{"formula": "amorphous SiO2 with a surface OH density of 4.1 nm⁻²", "case": "etch step (*O)SiF3 + HCOOH(g) → *OH + SiF3(OCHO)(g) (HCOOH breaking the last Si-O back bond; once the site has reacted with 2 HF), at the Si that starts bonded to F at 1.56, F at 1.57, F at 1.57 and O at 1.60 Å, whose 1.60 Å bond breaks, 1.45 nm² cell", "xc": "RPBE//r2SCAN+rVV10", "remark": "r2SCAN+rVV10 missed its lab check on barriers; a higher saddle may lie on the way; one patch of a glass that a learned potential made; one site of one small amorphous model; the saddle covers only a later part of the step; the saddle covers only part of the step; the surface is metastable, as it has a lower form", "energy barrier for the back reaction from the adsorbed product complex [eV]": 0.26}
{"formula": "4H-carborundum", "case": "point defect Pt_{Si}, on the 2b site with 4 C neighbours at a mean 1.89 Å", "xc": "r²SCAN", "remark": "the spin is unsure", "Pt site-projected magnetic moment inside the PAW augmentation sphere, defect charge 0 [Bohr magnetons]": 0.63, "Pt site-projected magnetic moment inside the PAW augmentation sphere, defect charge -1 [Bohr magnetons]": 0.98, "Pt site-projected magnetic moment inside the PAW augmentation sphere, defect charge -2 [Bohr magnetons]": 0.69}
{"formula": "amorphous ternary oxide containing indium and zinc in a mole ratio of 1 to 5", "case": "Zn atom (bonded to 4 O; 3.93 Å from the defect) at an O vacancy holding two H (charge 0; as two H on metals; the missing O was bonded to 1 In and 3 Zn; nearest metals Zn at 2.0 Å, Zn at 2.1 Å, In at 2.4 Å, Zn at 2.6 Å and Zn at 2.6 Å)", "xc": "HSE06 on r2SCAN geometries", "remark": "such values missed their lab check; a learned potential made the glass; the sign means little, as η is near 1", "nuclear quadrupole coupling constant C_Q of ⁶⁷Zn [MHz]": 14.7}
{"formula": "monoclinic P21/c ZrO2 with 6.25% cation-site Al doping and 1.56% of O sites vacant for charge compensation", "case": "clamped to the polar phase's (001) plane at -1% biaxial strain, in its own lowest orientation, one quasi-random Zr30Al2O63 cell", "xc": "GGA-PBEsol", "remark": "not checked against measurements", "one third of the trace of the static dielectric tensor at fixed strain": 19.7, "ε⊥ at constant strain (long axis ∥ film normal, twofold axis in the film plane)": 16.8, "mean optical dielectric constant": 5.20, "lowest eigenvalue of the clamped static dielectric tensor": 16.5, "intermediate principal static dielectric constant at constant strain": 20.8, "largest eigenvalue of the static dielectric tensor at fixed strain": 21.8}
{"formula": "magnesium monoxide", "sg": "Fm-3m", "case": "nearest-neighbor H_{i}–H_{i} pair, charge -1, spin 1/2, about D2h symmetry, nucleus: Mg with 6 O at 2.05 to 2.12 Å, 3.88 Å from the atom with the most spin, mean of 4 alike", "xc": "PBEsol on HSE06 geometries", "remark": "this charge is never the stable one; the isotropic part lacks core polarization", "isotropic part of the ²⁵Mg hyperfine tensor [MHz]": -0.80, "magnesium-25 anisotropic HFCC b defined by A∥ = a_iso + 2b [MHz]": -0.10}
{"formula": "gaseous TaCl3(OMe)", "case": "name: trichloro(methoxo)tantalum", "xc": "PBE0-D3(BJ)//ωB97X-D3(BJ)", "remark": "not checked against measurements", "ionisation energy (vertical) [eV]": 7.24, "AIE [eV]": 6.40, "VEA [eV]": 0.81, "adiabatic EA [eV]": 1.41, "first VDE of the corresponding monoanion [eV]": 2.23}
{"formula": "Si0.5Ge0.5(100)-2×1 passivated with one hydrogen atom per dimer atom", "case": "recoil ejection of SiH from the surface, kick 25° from the outward normal at a random open azimuth to the group SiH as a whole, which has 3 Si-Ge bonds to the surface and whose Si lies 1.47 Å below the highest atom, 1.22 nm² cell at 0 K, one trajectory after a recoil of 8.095 eV", "xc": "r2SCAN molecular dynamics", "Δr_max of the slab atoms as the ejected SiH comes clear [angstrom]": 1.22}
{"formula": "gas-phase dissociation BMe2(OH2)⁺ → BMe2 + H2O⁺", "xc": "ωB97M-V//ωB97X-D3(BJ)", "remark": "not checked against measurements", "dissociation energy (T = 0 K) [eV]": 8.18}